DFT results

With HSE06 ΔSCF on r²SCAN+rVV10 geometries, we obtain for a surface Mg atom (bonded to 5 O, and to F of the adsorbate; level with the adsorbate-free surface's top heavy atom) beside reacted F2 (split into 2 × F (on Mg)) on bare MgO(100) (coverage 0.71 per nm²) (remark: its lab check passed, but had no case like this; other products may be lower) a Mg 2p3/2 binding energy shift relative to the substrate peak of 1.14 eV.